interface of GaSb with InAlAs (In fraction 0.9375) on a (001) GaSb substrate / HSE06+SOC / electron barrier from the first layer into the second -0.804 eV / hole barrier from the first layer into the second 0.573 eV / computed first layer's gap 0.589 eV / computed second layer's gap 0.359 eV